DFT results

Calculations on an O vacancy near the interface of SiO2 on Si3N4 (2.6 Å into the amorphous SiO2 from interface 2, at a site bonded to 2 Si) with TASK (remark: one site in one model; a metastable level in HSE06; not converged with the cell's size; the same calculation in HSE06 missed its lab check) yield a (+2/+1) charge transition level above the VBM of amorphous Si3N4 of 0.82 eV.